With SevenNet-0 (machine-learned potential), we obtain for Ni3Cu3Sn2 [No. 25] (+3.6% uniaxial strain parallel to [001]) an energy relative to the unstrained cell of 3.671 meV/atom and a uniaxial stress, positive in tension of 2.293 GPa.

With GGA-PBE, we obtain for SrCo2As2 [No. 139] (shear strain of +4.5% between the [001] and [110] directions) a net moment of 0.2 μB per atom.